{"compound": "CsBaUZrO₆", "space_group": "P4̄2₁m", "method": "HSE06 hybrid DFT", "calculated lowest direct bandgap [eV]": 3.76}